Calculations on e + AlClI → I + AlCl+ + 2e (dissociative ionization, gas phase) with B2GP-PLYP-D3(BJ)//ωB97X-D3(BJ) (remark: not checked against measurements) yield a thermochemical threshold energy at 0 K of 10.75 eV.
With B2GP-PLYP-D3(BJ)//ωB97X-D3(BJ), we obtain for gas-phase dissociative attachment (e + W(C2H4)(CO)4 → C2H4 + W(CO)4⁻) (remark: not checked against measurements) a thermochemical threshold energy at 0 K of -0.19 eV.
With r²SCAN-D4//ωB97X-D3(BJ), we obtain for electron-impact ion-pair formation of Fe⁺ and S⁻ from gas-phase FeS (remark: not checked against measurements; a ground state's spin is unsure) a thermochemical threshold energy at 0 K of 9.52 eV.
With r²SCAN-D4//ωB97X-D3(BJ), we obtain for neutral loss of H2O on electron ionization of gaseous WCl5(OH2) (products: WCl5⁺ + H2O + 2 e⁻) (remark: not checked against measurements) a thermochemical threshold energy at 0 K of 8.96 eV.
Calculations on the dissociative attachment process e + SiFClBrI → I⁻ + SiFClBr in the gas phase with B2GP-PLYP-D3(BJ)//ωB97X-D3(BJ) (remark: not checked against measurements) yield a thermochemical threshold energy at 0 K of 0.21 eV.
Calculations on the gas-phase dissociative ionization e⁻ + Si(nPr)Cl → SiCl⁺ + nPr + 2 e⁻ with ωB97M-V//ωB97X-D3(BJ) (remark: not checked against measurements) yield a thermochemical threshold energy at 0 K of 10.15 eV.
With B2GP-PLYP-D3(BJ)//ωB97X-D3(BJ), we obtain for the gas-phase DEA reaction e⁻ + TaCl → Ta + Cl⁻ (remark: not checked against measurements; a ground state's spin is unsure; spin-contaminated; an atom's spin-orbit lowering may be too small) a thermochemical threshold energy at 0 K of 0.75 eV.
Calculations on the gas-phase dissociative electron attachment e⁻ + Nb(NMe2)3 → Nb(NMe2)2 + NMe2⁻ with ωB97M-V//ωB97X-D3(BJ) (remark: not checked against measurements) yield a thermochemical threshold energy at 0 K of 2.91 eV.